Simulation summary

LaAlSeS in Pm by r2SCAN (remark: doubtful) => m$_{h}$* (harmonic average over directions) 1.105 m0
monoclinic francium silver gold sulfide (Fr$_{4}$AgAu$_{3}$S$_{4}$) in C2/m by r2SCAN => m$_{h}$* (harmonic average over directions) 1.047 m0, maximum zone-centre phonon frequency ω$_{max}$ of the modelled cell 332.3 1/cm, ΔE$_{mix}$ vs. Cmcm FrAgS and Cmcm FrAuS -0.891 meV per atom